Ti₄RuPd in P4/mmm
functional: DFT-PBEsol
atomic volume: 15.1 Å³ per atom

V3Mo2 in R-3m, at 12 GPa
functional: DFT-r2SCAN
remark: without LO-TO splitting
highest optical phonon frequency at Γ: 302 cm-1

WMo7 in Cmmm
functional: DFT-HSE06
heat of formation: 0.01 eV per atom

MgCN₂ in I-4m2
functional: DFT (LDA)
computed direct band gap: 3.980 eV

BaS₃ in Aea2, +1.2% uniaxial strain along [010]
functional: DFT (LDA)
E_strain: 0.425 meV atom⁻¹
applied uniaxial stress (σ > 0 for tension): 0.489 GPa

TlGaPBi in Cc
functional: DFT-PBEsol
near-Fermi-level density of states (DOS, window half-width ≈ 0.2 eV): 0.055 states/eV per atom

VCo in Pm-3m, on the lattice of VRu
functional: r2SCAN+SOC
near-Fermi-level density of states (DOS, window half-width ≈ 0.2 eV): 0.514 states/eV per atom
largest on-site spin moment: 1.651 μB
maximum absolute local orbital moment: 0.050 μB

Mg3Pd3In in R-3m
functional: PET-OMat-S (machine-learned potential)
incompressibility: 81 GPa

LiNbO3-type MgSiO₃
functional: rigid-ion Morse (force field)
incompressibility: 208 GPa
experiment: MgSiO3 (Ca-poor pyroxene): bulk modulus 108 GPa (adiabatic)

NbS in P-6m2
functional: DFT-r2SCAN
cell parameter a: 3.300 Å
unit-cell edge length c: 3.314 Å
mass density: 6.638 g/cm3
mean nearest-neighbour distance: 2.525 Å
minimum first-shell coordination distance d_min of S: 2.525 Å
distance from sulfur to the furthest atom in its first coordination sphere: 2.525 Å
experiment: a = 3.32, c = 3.23 Å (WC type, S-poor, in equilibrium with Nb, X-ray powder diffraction)

Rb₂Mg₂PBi in P4mm
functional: DFT-PBEsol
electron band mass: 0.10 mₑ

MgV2O6 in C2/m, -3.6% uniaxial strain along [100]
functional: DFT-PBEsol
remark: doubtful: a label or description may not fit the structure that was computed
distance from magnesium to the furthest atom in its first coordination sphere: 2.193 Å
mean lateral strain ε_lat: 0.086 %

Cs₃KAu₂AsP in Pm
functional: PET-MAD-S 1.6 (machine-learned potential)
Voigt–Reuss–Hill shear modulus: 7.24 GPa
Hill Young's modulus EH: 19.29 GPa
ω_max(Γ) of the simulation cell: 284.3 cm-1
Poisson's ratio (Voigt–Reuss–Hill average): 0.332
longitudinal sound velocity vl (polycrystalline): 2.260 km/s
transverse sound velocity vt of the polycrystalline aggregate: 1.133 km/s

MgNaAgSnS₄ in I-4, +2.4% uniaxial strain along [001]
functional: TASK
computed direct band gap: 2.687 eV

YScN₂ in Pmmn
functional: N12
remark: without LO-TO splitting
highest optical phonon frequency at Γ: 574 cm-1

LiAlC in F-43m
functional: PBEsol on HSE06 bands+SOC
directionally averaged electron mobility at room temperature: 983.0 cm²/(V s)
isotropically averaged hole mobility (T = 300 K): 129.0 cm²/(V s)

BaPdO₃ in P6₃mc, +2.4% uniaxial strain along [11-20]
functional: DFT-HSE06
computed direct band gap: 3.536 eV

Ta₃Mo₂ in R-3m
functional: DFT-r2SCAN
cell parameter a: 4.524 Å
unit-cell edge length c: 14.33 Å
mass density: 14.41 g/cm3
mean nearest-neighbour distance: 2.748 Å

Au₂InSn₂Sb in P-4m2
functional: DFT-PBEsol
lowest zone-center optical phonon frequency (negative if imaginary): 43.94 cm-1
phonon-limited basal-plane resistivity at room temperature: 21.33 μΩ·cm
ρph(300 K) along c: 17.88 μΩ·cm
electron-phonon coupling parameter: 0.597
electron MFP at room temperature: 7.002 nm

Ba₂TiPbO₆ in Fm-3m
functional: DFT-PBEsol
Voigt–Reuss–Hill shear modulus: 85.33 GPa
Hill Young's modulus EH: 214.7 GPa
single-crystal elastic constant C11: 267.9 GPa
single-crystal elastic constant C12: 87.68 GPa
single-crystal elastic constant C44: 82.27 GPa

CuIn4AlS8 in P-42m
functional: DFT-r2SCAN
atomic volume: 24.2 Å³ per atom

Li₂B₂STe₂Se in C2
functional: TPSSh
computed band gap: 2.17 eV

Li₂LaScTe₄ in P2/m
functional: DFT-PBEsol
heat of formation: -1.24 eV per atom

Sn2Ge2SSe3 in Pm, +1% biaxial strain in the (001) plane
functional: r2SCAN+rVV10
lowest zone-center optical phonon frequency (negative if imaginary): 37.03 cm-1

Sc₇InO₁₂ in Pm
functional: vdW-DF2
heat of formation: -3.47 eV per atom

Pb4CaTe5 in I4/mmm
functional: HLE16
electron band mass: 0.30 mₑ

NbWTiC3 in Amm2
functional: DFT-PBEsol
longitudinal sound velocity vl (polycrystalline): 6.772 km/s
transverse sound velocity vt of the polycrystalline aggregate: 3.295 km/s
elastic Debye temperature θD: 499.8 K

WTa₃C₄ in Amm2
functional: DFT-HSE06
remark: without LO-TO splitting
highest optical phonon frequency at Γ: 747 cm-1

ZrCu₂Ge₂ in Fmmm
functional: MACE-MPA-0 (machine-learned potential)
ω_max(Γ) of the simulation cell: 296.6 cm-1

ordered In₀.₂₅Ga₀.₇₅N in R3m, +2.25% shear strain between [1-100] and [11-20]
functional: PBEsol0
remark: without LO-TO splitting
highest optical phonon frequency at Γ: 757 cm-1

Ca₂MgTeS₂ in C2/c
functional: r2SCAN+D3(BJ)-ATM
directional harmonic mean hole mass ⟨1/mh*⟩⁻¹: 0.519 mₑ

CaLaSi2 in Cmcm
functional: DFT-r2SCAN
heat of formation: -0.69 eV per atom